formula & space group & functional & remark & ΔH$_{mix}$ relative to IrCo$_{3}$Si$_{2}$ (Pmc21) and PtCo$_{3}$Si$_{2}$ (Pmc21) [meV/atom] \\
\hline
IrPtCo6Si4 & Pm & r2SCAN & doubtful: it includes the strain energy of another functional's geometry & 1.485 \\